La3 N6 Ta2 (I4/mmm, No. 139) by r²SCAN -> ρλ along the worst axis 739 ×10⁻¹⁶ Ω m²
Cu1 Pt1 Se4 (C2/m, No. 12) by r²SCAN+rVV10 -> unscreened Drude plasma energy 4.37 eV, lowest bare plasma energy over all polarisations 2.85 eV, energy of the lowest plasmon mode 21.27 eV, localized surface plasmon resonance quality factor −ε_1/ε_2 at 633 nm 0.38, percentage of solar radiation absorbed by an opaque slab 35 %, daylight transmission at 10 nm thickness 22 %